First-principles data

We ran PBE0-D3(BJ)//ωB97X-D3(BJ) on the gas-phase ion-pair formation e⁻ + SiI3 → SiI2⁺ + I⁻ + e⁻ (remark: not checked against measurements) and found that its E_th (thermochemical, 0 K) is 7.37 eV.